cubic W₃Ti (Fm3̄m), in the W₃Mo lattice by PBEsol+DMFT => max. long-lived d moment (PM state) 0.115 Bohr magnetons, maximum short-time (τ = 0) d-shell moment 1.588 Bohr magnetons, quasiparticle mass renormalisation 1.047
monoclinic Rb₂OsO₂F₄ (C2/m) by DFT-r2SCAN => static dielectric constant ε0 7.3
orthorhombic MnLi₅ (Cmmm) by PBEsol+SOC (remark: not the ground state) => magnetic moment per atom 0.68 μB/atom
monoclinic K₂CdThTe₂S₂ (P2/m) by DFT-PBEsol (remark: doubtful: the cell and its end members may not have kept one structure) => ΔE_mix vs. P2/m K₂CdThTe₄ and P2/m K₂CdThS₄ -10.22 meV per atom
monoclinic ordered GaTe₀.₂₅Se₀.₂₅S₀.₅ (Cm) by PET-OMat-S+D3(BJ) (machine-learned potential) => volume per atom 24.7 Å³/atom
rhombohedral Pt₂Cu₃ (R3̄m), ε_biax = -2.4% in the (0001) plane by DFT-r2SCAN => (0001) out-of-plane strain 2.138 %
TiPt2Se4Te2 (P-3m1), +2% uniaxial strain along [11-20] by r2SCAN+rVV10 => magnetic moment per atom 0.03 μB/atom
monoclinic CdSnZn₂Te₄ (C2/m) by OFR2 (remark: doubtful: it includes the strain energy of another functional's geometry) => E_form -0.27 eV per atom